Relaxed structures from a DFT study of Ni(CH2CHCH2)Cp adsorbed on Al/Ni-terminated NiAl(110) precovered with 2.1 CH3CH(CH2)CH3 per nm²

They can include metastable forms and reference structures, such as a clean host or a free molecule. Learned potentials proposed many of the starting structures, and made any amorphous part.

A slab (Al32C16H28Ni33), relaxed in rev-vdW-DF2 with the first 32 atoms held:
109
Lattice="9.9787 0 0 -3.3262 9.408 0 0 0 27.5" pbc="T T F"
Ni 0 0 6
Al 2.495 0 6
Ni 4.989 0 6
Al 7.484 0 6
Al -0.832 2.352 6
Ni 1.663 2.352 6
Al 4.158 2.352 6
Ni 6.652 2.352 6
Ni -1.663 4.704 6
Al 0.832 4.704 6
Ni 3.326 4.704 6
Al 5.821 4.704 6
Al -2.495 7.056 6
Ni 0 7.056 6
Al 2.495 7.056 6
Ni 4.989 7.056 6
Al 0.832 1.176 8.037
Ni 3.326 1.176 8.037
Al 5.821 1.176 8.037
Ni 8.316 1.176 8.037
Ni 0 3.528 8.037
Al 2.495 3.528 8.037
Ni 4.989 3.528 8.037
Al 7.484 3.528 8.037
Al -0.832 5.88 8.037
Ni 1.663 5.88 8.037
Al 4.158 5.88 8.037
Ni 6.653 5.88 8.037
Ni -1.663 8.232 8.037
Al 0.832 8.232 8.037
Ni 3.326 8.232 8.037
Al 5.821 8.232 8.037
Ni -1.626 4.685 10.035
Al 5.852 4.706 10.04
Al -2.481 7.033 10.044
Ni 0.008 7.024 9.991
Ni 5.014 7.045 10.014
Al 2.521 7.06 10.012
Al -0.819 9.388 10.046
Al 4.174 9.4 10.047
Ni 6.649 9.369 9.998
Ni 5.02 0.012 10.078
Al -0.801 2.345 10.069
Al 4.18 2.337 10.101
Ni 6.655 2.333 10.081
Ni 1.709 2.352 10.105
Al 0.854 4.673 10.08
Ni 3.338 4.687 10.077
Ni 1.73 5.963 11.918
Ni 3.309 1.069 12.002
Ni 8.331 1.13 11.972
Ni 5.067 3.626 11.968
Ni 6.697 5.874 11.989
Ni -1.661 8.17 11.973
Ni 3.356 8.217 11.956
Al 0.829 1.076 12.056
Ni 0.018 3.482 12.062
Al 7.541 3.52 12.133
Al -0.806 5.874 12.119
Al 4.209 5.905 12.148
Al 0.831 8.172 12.077
Al 2.526 3.539 12.214
Al 5.837 8.206 12.191
Al 5.873 1.138 12.268
H 3.643 1.414 13.867
C 4.746 1.668 13.933
H 0.357 3.439 13.892
H 4.746 2.777 14.033
C 1.488 3.542 14.003
H 1.814 5.662 14.365
H 1.737 2.593 14.517
H 2.716 8.578 14.656
H -1.273 8.964 14.735
H -0.23 0.974 15.037
H 7.363 1.342 14.961
C 1.714 4.729 14.964
H 0.964 8.543 14.978
H 3.89 4.526 15.1
H 6.844 5.995 15.185
C 5.224 1.091 15.291
H -0.403 5.099 15.317
C 1.922 8.973 15.315
H 4.715 7.338 15.408
C 6.588 1.668 15.677
H 6.57 2.771 15.683
C -1.733 9.246 15.681
C 0.393 0.574 15.835
C 3.004 4.536 15.757
C 0.516 4.912 15.897
H 4.488 1.426 16.05
H 2.978 3.579 16.307
C 6.957 6.112 16.27
H 2.112 8.601 16.335
H 0.356 4.006 16.507
H 3.144 5.347 16.486
C 4.948 7.407 16.477
H 0.665 5.766 16.579
Ni 6.807 8.078 16.613
H 6.888 1.323 16.679
H 7.785 5.562 16.722
C -1.273 8.883 17.003
C 5.843 6.477 17.072
H 4.18 7.884 17.09
H -0.384 8.295 17.218
C 0.12 0.675 17.252
H 9.239 1.176 17.691
C 1.178 0.051 17.965
H 5.79 6.223 18.135
H -2.062 9.374 19.045

A slab (Al32C16H28Ni33), relaxed in rev-vdW-DF2 with the first 32 atoms held:
109
Lattice="9.9787 0 0 -3.3262 9.408 0 0 0 27.5" pbc="T T F"
Ni 0 0 6
Al 2.495 0 6
Ni 4.989 0 6
Al 7.484 0 6
Al -0.832 2.352 6
Ni 1.663 2.352 6
Al 4.158 2.352 6
Ni 6.652 2.352 6
Ni -1.663 4.704 6
Al 0.832 4.704 6
Ni 3.326 4.704 6
Al 5.821 4.704 6
Al -2.495 7.056 6
Ni 0 7.056 6
Al 2.495 7.056 6
Ni 4.989 7.056 6
Al 0.832 1.176 8.037
Ni 3.326 1.176 8.037
Al 5.821 1.176 8.037
Ni 8.316 1.176 8.037
Ni 0 3.528 8.037
Al 2.495 3.528 8.037
Ni 4.989 3.528 8.037
Al 7.484 3.528 8.037
Al -0.832 5.88 8.037
Ni 1.663 5.88 8.037
Al 4.158 5.88 8.037
Ni 6.653 5.88 8.037
Ni -1.663 8.232 8.037
Al 0.832 8.232 8.037
Ni 3.326 8.232 8.037
Al 5.821 8.232 8.037
Ni 4.995 -0.001 10.004
Al -0.809 2.335 10.043
Ni 1.67 2.334 10.009
Ni -1.656 4.684 10.042
Al 0.852 4.694 10.019
Ni -0.003 7.056 10.002
Ni -3.315 9.396 10.017
Al -0.824 9.399 10.046
Al 4.177 9.402 10.017
Al 4.173 2.358 10.066
Ni 6.676 2.362 10.051
Ni 3.377 4.735 10.131
Al 5.839 4.696 10.068
Ni 4.988 7.007 10.125
Al 7.481 7.037 10.08
Al 2.5 7.05 10.081
Ni 0.038 3.518 11.944
Ni 3.369 8.317 11.937
Ni 3.341 1.137 11.972
Ni 8.334 1.156 11.957
Ni 5.016 3.499 12.021
Ni 1.607 5.81 11.952
Ni -1.624 8.233 11.979
Al 5.827 1.153 12.114
Al 2.511 3.462 12.098
Al 7.56 3.493 12.147
Al -0.804 5.886 12.109
Ni 6.665 5.854 12.053
Al 0.86 8.212 12.119
Al 5.868 8.243 12.133
Al 0.848 1.158 12.169
Al 4.09 5.95 12.385
C 6.438 4.324 13.749
H 5.405 3.919 13.909
H 6.306 5.416 13.962
H 2.401 5.657 14.274
C 3.481 5.913 14.356
H 8.123 3.058 14.472
H 3.289 8.053 14.599
H 0.918 2.99 14.742
H 3.796 0.988 14.762
H -1.08 8.403 14.778
C 7.35 3.738 14.888
H 3.936 5.051 14.883
H -1.277 5.46 14.911
H 5.741 7.534 14.851
C 3.6 7.181 15.216
H 6.026 2.062 15.322
H 9.076 1.11 15.407
C 8.094 4.859 15.61
C 3.56 0.495 15.712
C 0.777 2.552 15.729
C 5.03 7.428 15.69
C -0.637 8.779 15.71
C 6.504 2.903 15.849
C -0.193 1.586 16.081
H 7.382 5.539 16.102
H 1.612 6.962 16.103
H 5.706 3.517 16.301
H 5.376 6.585 16.314
H 5.099 8.343 16.297
H -1.205 4.446 16.37
C 2.656 7.104 16.422
H 4.303 0.614 16.509
Ni 1.778 0.857 16.523
H 7.127 2.491 16.657
C 1.536 2.889 16.914
H 2.346 3.614 16.953
H 2.703 8.023 17.029
C -1.112 8.375 16.988
H 2.931 6.255 17.071
H -1.934 7.659 17.056
C -0.008 1.283 17.471
H -0.447 8.41 17.857
H 9.397 0.558 18.045
C 1.02 2.14 18.001
H 1.36 2.172 19.032

A slab (Al32C16H28Ni33), relaxed in rev-vdW-DF2 with the first 32 atoms held:
109
Lattice="9.9787 0 0 -3.3262 9.408 0 0 0 27.5" pbc="T T F"
Ni 0 0 6
Al 2.495 0 6
Ni 4.989 0 6
Al 7.484 0 6
Al -0.832 2.352 6
Ni 1.663 2.352 6
Al 4.158 2.352 6
Ni 6.652 2.352 6
Ni -1.663 4.704 6
Al 0.832 4.704 6
Ni 3.326 4.704 6
Al 5.821 4.704 6
Al -2.495 7.056 6
Ni 0 7.056 6
Al 2.495 7.056 6
Ni 4.989 7.056 6
Al 0.832 1.176 8.037
Ni 3.326 1.176 8.037
Al 5.821 1.176 8.037
Ni 8.316 1.176 8.037
Ni 0 3.528 8.037
Al 2.495 3.528 8.037
Ni 4.989 3.528 8.037
Al 7.484 3.528 8.037
Al -0.832 5.88 8.037
Ni 1.663 5.88 8.037
Al 4.158 5.88 8.037
Ni 6.653 5.88 8.037
Ni -1.663 8.232 8.037
Al 0.832 8.232 8.037
Ni 3.326 8.232 8.037
Al 5.821 8.232 8.037
Ni 6.664 2.327 10.047
Ni -1.632 4.689 10.037
Al -2.481 7.036 10.047
Ni 0.018 7.044 10.003
Ni 5.009 7.035 10.022
Al 2.524 7.056 10.014
Al 4.18 9.387 10.041
Ni 6.653 9.373 10.002
Ni 5.013 0.005 10.056
Al -0.795 2.348 10.059
Al 4.184 2.342 10.067
Ni 1.718 2.365 10.106
Al 0.85 4.687 10.083
Ni 3.341 4.67 10.105
Al 5.835 4.68 10.084
Al -0.814 9.398 10.056
Ni 1.731 5.985 11.927
Al 0.84 1.086 12.048
Ni 3.347 1.129 12
Ni 8.339 1.135 11.952
Ni 6.697 5.875 11.991
Ni -1.65 8.189 11.977
Ni 3.354 8.213 11.965
Ni -0.007 3.487 12.056
Ni 5.003 3.505 12.065
Al 7.523 3.518 12.104
Al -0.806 5.888 12.11
Al 4.213 5.883 12.149
Al 0.839 8.205 12.123
Al 5.887 1.137 12.161
Al 2.467 3.568 12.234
Al 5.841 8.21 12.188
C 4.782 1.951 13.79
H 0.267 3.373 13.877
H 3.744 1.563 13.951
H 4.671 3.051 13.98
C 1.391 3.519 14.011
H 1.764 5.624 14.443
H 6.459 0.679 14.528
H 1.659 2.567 14.508
H -1.609 9.217 14.764
C 5.695 1.376 14.936
H 7.058 3.088 14.913
H 6.571 6.135 14.891
C 1.547 4.692 15.007
H 4.387 7.448 15.001
H 9.386 1.193 15.111
H -0.584 5.154 15.125
H 3.675 4.372 15.401
H 1.037 9.126 15.417
C 6.448 2.509 15.629
C -2.127 9.391 15.707
C 0.258 4.923 15.799
C 4.844 0.575 15.919
C -0.01 0.699 15.889
C 2.72 4.424 15.948
C 6.582 6.196 15.988
H 5.747 3.211 16.109
C 4.532 7.451 16.089
H 4.049 1.203 16.353
H 7.125 2.111 16.4
H -0.01 4.022 16.379
Ni 6.371 8.13 16.429
H 2.574 3.467 16.479
H 7.377 5.632 16.48
H 0.367 5.766 16.501
H 5.462 0.183 16.743
H 2.815 5.223 16.698
C 5.393 6.499 16.704
H 3.701 7.87 16.662
C -1.736 8.871 16.996
H -0.859 8.255 17.183
C 9.633 0.643 17.296
H 5.25 6.181 17.741
H 8.755 1.095 17.754
C -2.653 9.34 17.979
H -2.619 9.128 19.044

A slab (Al32C16H28Ni33), relaxed in rev-vdW-DF2 with the first 32 atoms held:
109
Lattice="9.9787 0 0 -3.3262 9.408 0 0 0 27.5" pbc="T T F"
Ni 0 0 6
Al 2.495 0 6
Ni 4.989 0 6
Al 7.484 0 6
Al -0.832 2.352 6
Ni 1.663 2.352 6
Al 4.158 2.352 6
Ni 6.652 2.352 6
Ni -1.663 4.704 6
Al 0.832 4.704 6
Ni 3.326 4.704 6
Al 5.821 4.704 6
Al -2.495 7.056 6
Ni 0 7.056 6
Al 2.495 7.056 6
Ni 4.989 7.056 6
Al 0.832 1.176 8.037
Ni 3.326 1.176 8.037
Al 5.821 1.176 8.037
Ni 8.316 1.176 8.037
Ni 0 3.528 8.037
Al 2.495 3.528 8.037
Ni 4.989 3.528 8.037
Al 7.484 3.528 8.037
Al -0.832 5.88 8.037
Ni 1.663 5.88 8.037
Al 4.158 5.88 8.037
Ni 6.653 5.88 8.037
Ni -1.663 8.232 8.037
Al 0.832 8.232 8.037
Ni 3.326 8.232 8.037
Al 5.821 8.232 8.037
Ni 4.993 -0.001 10.004
Al -0.81 2.336 10.043
Ni 1.669 2.334 10.009
Ni -1.657 4.685 10.043
Al 0.851 4.695 10.021
Ni -0.005 7.056 10.003
Ni -3.317 9.397 10.017
Al -0.825 9.399 10.046
Al 4.176 9.403 10.016
Al 4.172 2.358 10.066
Ni 6.675 2.362 10.051
Ni 3.376 4.735 10.132
Al 5.837 4.697 10.068
Ni 4.986 7.008 10.125
Al 7.48 7.037 10.08
Al 2.499 7.05 10.081
Ni 0.034 3.518 11.946
Ni 3.366 8.319 11.936
Ni 3.339 1.136 11.973
Ni 8.332 1.158 11.957
Ni 5.015 3.502 12.022
Ni 1.604 5.809 11.954
Ni -1.627 8.233 11.98
Al 5.825 1.154 12.113
Al 2.508 3.461 12.097
Al 7.556 3.494 12.149
Al -0.807 5.886 12.111
Ni 6.663 5.856 12.052
Al 0.857 8.213 12.119
Al 5.865 8.244 12.134
Al 0.846 1.159 12.17
Al 4.087 5.952 12.381
C 6.422 4.322 13.746
H 5.385 3.925 13.904
H 6.298 5.414 13.961
H 2.38 5.656 14.257
C 3.461 5.91 14.347
H 8.101 3.05 14.47
H 3.26 8.047 14.601
H 3.756 0.944 14.764
H 0.957 2.997 14.773
H -1.125 8.363 14.8
C 7.325 3.725 14.887
H 3.909 5.045 14.874
H -1.303 5.447 14.935
H 5.714 7.533 14.852
C 3.573 7.174 15.214
H 5.994 2.046 15.294
H 9.076 1.13 15.362
C 8.064 4.839 15.624
C 3.525 0.457 15.718
C 0.786 2.546 15.75
C 5.002 7.423 15.69
C -0.676 8.744 15.728
C 6.471 2.882 15.833
C -0.206 1.587 16.063
H 7.348 5.514 16.119
H 1.585 6.944 16.097
H 5.672 3.492 16.286
H 5.35 6.58 16.312
H 5.067 8.338 16.299
H -1.24 4.419 16.386
C 2.628 7.085 16.418
H 4.273 0.578 16.509
Ni 1.748 0.829 16.537
H 7.088 2.46 16.641
C 1.517 2.857 16.959
H 2.333 3.574 17.031
H 2.673 7.999 17.034
C -1.144 8.349 17.011
H 2.904 6.23 17.06
H -1.967 7.635 17.088
C -0.058 1.259 17.449
H -0.473 8.388 17.875
H 9.327 0.531 17.998
C 0.968 2.095 18.018
H 1.284 2.104 19.058

A slab (Al32C8H18Ni32), relaxed in rev-vdW-DF2 with the first 32 atoms held:
90
Lattice="9.9787 0 0 -3.3262 9.408 0 0 0 27.5" pbc="T T F"
Ni 0 0 6
Al 2.495 0 6
Ni 4.989 0 6
Al 7.484 0 6
Al -0.832 2.352 6
Ni 1.663 2.352 6
Al 4.158 2.352 6
Ni 6.652 2.352 6
Ni -1.663 4.704 6
Al 0.832 4.704 6
Ni 3.326 4.704 6
Al 5.821 4.704 6
Al -2.495 7.056 6
Ni 0 7.056 6
Al 2.495 7.056 6
Ni 4.989 7.056 6
Al 0.832 1.176 8.037
Ni 3.326 1.176 8.037
Al 5.821 1.176 8.037
Ni 8.316 1.176 8.037
Ni 0 3.528 8.037
Al 2.495 3.528 8.037
Ni 4.989 3.528 8.037
Al 7.484 3.528 8.037
Al -0.832 5.88 8.037
Ni 1.663 5.88 8.037
Al 4.158 5.88 8.037
Ni 6.653 5.88 8.037
Ni -1.663 8.232 8.037
Al 0.832 8.232 8.037
Ni 3.326 8.232 8.037
Al 5.821 8.232 8.037
Ni 0.016 0.002 10.006
Ni 1.669 2.337 10.012
Al -0.817 2.355 10.047
Al 0.844 4.692 10.035
Ni 0.001 7.046 10.011
Al -2.479 7.07 10.021
Al -0.825 9.401 10.043
Ni 1.65 9.387 9.991
Al 4.168 9.403 10.01
Al 4.169 2.354 10.068
Ni 6.681 2.366 10.076
Ni 3.371 4.723 10.147
Al 5.829 4.689 10.101
Ni 8.309 4.692 10.073
Al 2.498 7.035 10.071
Ni 4.979 7.025 10.081
Ni 8.337 1.153 11.922
Ni 6.715 5.983 11.924
Ni 3.358 8.274 11.921
Ni 3.323 1.124 11.972
Ni 0.015 3.519 11.971
Ni 4.998 3.47 12.046
Ni 1.627 5.822 11.958
Ni -1.638 8.232 11.969
Al 5.812 1.108 12.061
Al 2.491 3.466 12.126
Al 0.849 8.205 12.143
Al 5.855 8.264 12.111
Al 0.839 1.167 12.165
Al -0.81 5.881 12.159
Al 7.522 3.503 12.281
Al 4.17 5.908 12.402
H 5.212 3.668 13.867
C 6.338 3.565 13.991
H 6.517 1.441 14.433
H 2.593 5.878 14.399
C 3.693 6.019 14.401
H 6.587 4.531 14.468
H 3.874 8.175 14.465
H 6.187 7.174 14.736
H 8.737 2.459 14.885
H 4.104 5.145 14.938
C 6.554 2.407 14.988
C 4.037 7.315 15.151
H 4.452 2.251 15.558
C 7.934 2.49 15.639
C 5.502 7.334 15.587
C 5.438 2.368 16.036
H 2.057 7.588 16.032
H 5.772 8.292 16.059
H 8.037 3.433 16.203
H 8.091 1.656 16.34
H 5.695 6.528 16.316
C 3.109 7.523 16.353
H 5.424 3.301 16.623
H 5.579 1.528 16.734
H 3.359 8.449 16.897
H 3.194 6.681 17.06
